According to r²SCAN+rVV10, pyridine adsorbed on a free sheet of graphene (molecular adsorption, coverage 0.77 nm⁻²) has a shortest nonbonded distance from adsorbate C to surface C of 3.29 Å.